DFT results

Crystal; Space group; Case; Theory; Substitutional energy [eV]
Mg3IrCu2; P-3m1; Ni substituting for Cu (site 3 of 3), 1 in 12; r2SCAN+rVV10; 0.03